{"formula": "an O vacancy near the interface of Al2O3 on Ge(001)", "case": "3.4 Å into the amorphous Al2O3 from interface 2, the lower (001) face of Ge against Al2O3, at a site bonded to 3 Al", "xc": "TASK", "remark": "one site in one model; shallow levels aren't counted; a nearby site is lower; a lower state of another sort isn't counted; includes a wider rearrangement of the stack; a lower structure may be missing", "equilibrium charge state for any Fermi level position in the Ge gap [e]": 2}